Simulation summary

crystal & symmetry & system & theory & remark & surface energy [J m-2] \\
\hline
Y$_{4}$HfRh$_{5}$(110) surface & P4/mmm & film thickness 7.0 Å & hybrid DFT (HSE06) & doubtful: it includes the strain energy of another functional's geometry & 1.4 \\
NbCu2 & I4/mmm & (100) surface, 6.8 Å film & vdW-DF3-opt2 & doubtful: it includes the strain energy of another functional's geometry & 2.3 \\